hexagonal KLaF4 (space group P-6) by PBEsol -> calculated density 4.62 g/cm³
tetragonal Hg5TeS4 (space group I-4) by r²SCAN+rVV10 -> calculated density 7.69 g/cm³, formation energy ΔE_cp relative to the most competing phases 44 meV atom⁻¹, energy of cohesion 2.03 eV/atom
orthorhombic Bi2SiO5 (space group Cmc2_1) by r²SCAN+rVV10 -> calculated density 7.97 g/cm³, formation energy ΔE_cp relative to the most competing phases 2 meV atom⁻¹, energy of cohesion 5.07 eV/atom
Sr4YBi2AlO12 (space group R-3) by r²SCAN+rVV10 -> calculated density 6.53 g/cm³, formation energy ΔE_cp relative to the most competing phases 33 meV atom⁻¹, energy of cohesion 5.38 eV/atom
triclinic Ni4MnRe2As4TeO26 (space group P-1) by r²SCAN+U+rVV10 -> calculated density 5.96 g/cm³, formation energy ΔE_cp relative to the most competing phases 21 meV atom⁻¹
NH4Mo7S14·3NH3 (space group P3) by r²SCAN+rVV10 -> calculated density 3.40 g/cm³, formation energy ΔE_cp relative to the most competing phases 8 meV atom⁻¹, energy of cohesion 4.24 eV/atom, N(E_F) 0.15 per eV per atom
orthorhombic Zn3IO5F3 (space group Cmmm) by r²SCAN+rVV10 -> calculated density 5.71 g/cm³, formation energy ΔE_cp relative to the most competing phases 12 meV atom⁻¹, energy of cohesion 3.47 eV/atom
hexagonal CuAs (space group P6_3/mmc) by r²SCAN -> calculated density 7.28 g/cm³, energy of cohesion 3.33 eV/atom, N(E_F) 0.416 per eV per atom
orthorhombic TaIr3Al2 (space group Pmma) by r²SCAN -> calculated density 15.38 g/cm³, formation energy ΔE_cp relative to the most competing phases 173 meV atom⁻¹, energy of cohesion 6.87 eV/atom, N(E_F) 0.48 per eV per atom
monoclinic Sc8As3Se4 (space group C2/m) by r²SCAN -> calculated density 4.71 g/cm³, formation energy ΔE_cp relative to the most competing phases 48 meV atom⁻¹, energy of cohesion 5.01 eV/atom, N(E_F) 0.46 per eV per atom
orthorhombic Ir2Ga (space group Pmm2), treated as non-magnetic by r²SCAN -> calculated density 17.85 g/cm³, energy of cohesion 5.95 eV/atom, N(E_F) 0.463 per eV per atom
Al4AsP3 (space group P2/m) by r²SCAN -> calculated density 2.70 g/cm³, energy of cohesion 4.10 eV/atom
rhombohedral Sc2TaS6 (space group R-3) by vdW-DF-cx -> calculated density 4.19 g/cm³, formation energy ΔE_cp relative to the most competing phases 121 meV atom⁻¹, N(E_F) 0.36 per eV per atom
Pb2BiTe4 (space group C2/m) by r²SCAN+rVV10 -> calculated density 7.73 g/cm³, energy of cohesion 2.99 eV/atom, N(E_F) 0.366 per eV per atom
trigonal Nb9Se16 (space group P-3m1) by vdW-DF-cx -> calculated density 6.73 g/cm³, formation energy ΔE_cp relative to the most competing phases -3 meV atom⁻¹, N(E_F) 0.46 per eV per atom
orthorhombic IrGe (space group Pnma) by r²SCAN -> calculated density 14.07 g/cm³, formation energy ΔE_cp relative to the most competing phases -15 meV atom⁻¹, energy of cohesion 5.84 eV/atom, N(E_F) 0.52 per eV per atom